Task: estimate the HSE06 ΔSCF on r²SCAN+rVV10 geometries result for a surface O atom (bonded to 2 Hf, and to Si of the adsorbate; 0.1 Å above the adsorbate-free surface's top heavy atom) beside intact adsorbed Si2H6 on clean m-HfO2(001) (coverage 0.95 × 10¹⁴ cm⁻²) (remark: its lab check passed, but had no case like this; the surface is metastable, as it has a lower form; at best metastable, as a reacted form is lower; a bond of the surface opens).
Answer: binding energy Eb of the oxygen 1s level with respect to the vacuum level of the surface without adsorbates (calibrated to one measured line) 536.60 eV and ΔBE(O 1s) vs. the substrate peak 0.56 eV

Q: What does HSE06 ΔSCF on r²SCAN+rVV10 geometries give for a surface O atom (bonded to 3 Zn, and to Sn of the adsorbate; level with the adsorbate-free surface's top heavy atom) beside the adsorbed product of the step O-H* + SnMe4 → O-SnMe3* + CH4 on hydroxylated wurtzite ZnO(0001) (5.6 bridging OH/nm²) (coverage 0.92 × 10¹⁴ cm⁻²) (remark: its lab check passed, but had no case like this; the slab has an unscreened polarization field; the slab's own field lowers the top's lines by roughly 0.2 eV against the substrate's; the product may have lower forms)?
A: The binding energy Eb of the oxygen 1s level with respect to the vacuum level of the surface without adsorbates (calibrated to one measured line) is 533.24 eV and the ΔBE(O 1s) vs. the substrate peak is 0.13 eV.

Task: estimate the PBEsol ΔSCF on r²SCAN+rVV10 geometries result for an O atom (bonded to C, and to Al of the surface; O-C 1.17 Å, O-surface Al 2.05 Å; one of 2 alike) of intact adsorbed dicobalt hexacarbonyl tert-butylacetylene on bare α-Al2O3(0001) (coverage 0.73 per nm²) (remark: its lab check passed, but had no case like this; a bond of the surface opens; less sure, as electrons probably drifted into a level that the hole pulls down).
Answer: binding energy Eb of the oxygen 1s level with respect to the vacuum level of the surface without adsorbates (calibrated to one measured line) 539.72 eV and ΔBE(O 1s) vs. the substrate peak 4.26 eV

Task: estimate the HSE06 ΔSCF on r²SCAN+rVV10 geometries result for a surface O atom (bonded to H and Si, and to Zr of the adsorbate; level with the adsorbate-free surface's top heavy atom) beside reacted Zr(OiPr)4 (turned into C12H29O4Zr (with H from the slab, on O)) on (101)-oriented α-cristobalite SiO2 with a single-silanol surface concentration of 4.9 × 10¹⁴ cm⁻² (coverage 0.61 × 10¹⁴ cm⁻²) (remark: its lab check passed, but had no case like this; other products may be lower).
Answer: binding energy Eb of the oxygen 1s level with respect to the vacuum level of the surface without adsorbates (calibrated to one measured line) 538.89 eV and ΔBE(O 1s) vs. the substrate peak 0.93 eV